Formula, Symmetry, Case, Theory, Remark, Result
SiH2I2 + CH3C(O)OH → SiH2IOC(CH3)(O) + HI (gas-phase protonolysis), -, -, PBE0-D3(BJ)//ωB97X-D3(BJ), -, ΔH_rxn at 298 K 1.4 kJ mol⁻¹
hexagonal lanthana, "P-3m1, no. 164", "C at the La position (C_La), net spin moment: 1 μB for charge 0, 0 μB for charge -1, metastable defect configuration for charge 0", HISS, it has rearranged away from the named sites; one charge is never the lowest (negative U); such values missed their lab check, "vertical photoluminescence energy for electron capture at charge 0 0.65 eV; vertical optical ionization energy, electron to the conduction band, initial charge state -1 4.81 eV"
titanium disilicide (TiSi2), "Fddd, no. 70", "Ag randomly substituted for Ti, Ti-site fraction 9%, overall site fraction 2.9/100", r2SCAN on PBEsol geometries, -, "g(EF), electronic density of states per atom at the Fermi level 0.31 states/(eV atom)"
"rearranged, otherwise clean β-Si3N4(0001) slab with HF adsorbed at an areal density of 2.7 nm⁻²", -, "reaction HF(g) → HF(surface, split or whole), surface unit cell of 1.50 nm²", HSE06//r2SCAN+rVV10, "not checked against measurements; a rebuilt layer, which a real surface needn't reach; its edge-sharing tetrahedra may be unusually reactive", mean reaction energy between zero coverage and this coverage -4.00 eV; mean reaction energy between 1.3 nm⁻² and this coverage -3.85 eV
amorphous Ga-Zn oxide (Ga:Zn = 5:1), -, "O atom (bonded to 3 Ga; 2.92 Å from the defect) at an O vacancy (charge +2; the missing O was bonded to 2 Ga and 2 Zn; nearest metals Ga at 2.2 Å, Ga at 2.4 Å, Zn at 2.5 Å, Zn at 2.8 Å and Ga at 3.4 Å)", r²SCAN, such values missed their lab check; a learned potential made the glass, ¹⁷O NMR quadrupolar coupling parameter C_Q 5.08 MHz; quadrupole asymmetry parameter η 0.30
a-In-Ga-O (cation ratio In:Ga = 1:5), -, "Ga atom (with a share of the trapped electrons; neighbours O at 1.87, 1.89 and 1.91 Å; nearest metal In at 2.74 Å; 1.62 Å from the defect) at an O vacancy (charge 0; the missing O was bonded to 1 In and 2 Ga; nearest metals Ga at 1.6 Å, Ga at 2.1 Å, In at 2.2 Å, Ga at 3.0 Å and Ga at 3.3 Å)", HSE06 ΔSCF on r2SCAN geometries, not checked against measurements; a learned potential made the glass, ΔBE(Ga 2p) relative to the Ga mean in the defect-free film -0.33 eV
wurtzite BeO, P63mc, "B on Be's site, net spin 0 μB at charge -1 and 1 μB at charge -2", HSE06, it has rearranged away from the named sites; one charge is never the lowest (negative U); such values missed their lab check, "ΔE_rel at q = -1, initial geometry q = -2 2.61 eV; electron–phonon coupling strength (Huang–Rhys factor) in charge state -1, from the geometry of charge state -2 40; effective mode energy in charge state -1, one-dimensional -1/-2 configuration coordinate 61 meV; effective mode energy in charge state -2, one-dimensional -1/-2 configuration coordinate 53 meV; photoluminescence linewidth at 0 K for recombination of a valence-band hole with the defect in charge state -2 0.74 eV"
gas-phase dissociation Co(CO)2(NO)(NMe3) → Co(CO)2(NO) + NMe3, -, -, ωB97M-V//ωB97X-D3(BJ), not checked against measurements; spin-contaminated, BDE(0 K) 1.09 eV